Simulation summary

crystal & case & theory & remark & log10 of the net rate per site in s⁻¹ at 250 °C, ignoring competing reactions & log10 of the net rate per site in s⁻¹ at 400 °C, ignoring competing reactions & log10 of the net rate per site in s⁻¹ at 550 °C, ignoring competing reactions \\
\hline
amorphous SiO$_{2}$ with 4.1 OH/nm² & reaction O-[C6H15Si]* + MoO2Cl2 → O-MoOCl2(O[C6H15Si])* at a full inhibitor layer of butyl(dimethylamino)dimethylsilane (bound by SiMe2(nBu)(NMe2) + H* → SiC6H15* + C2H7N; 2.1 per nm²), in-plane cell area 1.45 nm², pressure of the gas 10 Pa & transition-state theory on rev-vdW-DF2//r2SCAN+rVV10 & not checked against measurements; one patch of a glass that a learned potential made; the product can fall back, so it assumes a further step that takes 1 s; the slab has a lower form; with estimated vibrations & -14.9 & -11.7 & -11.1 \\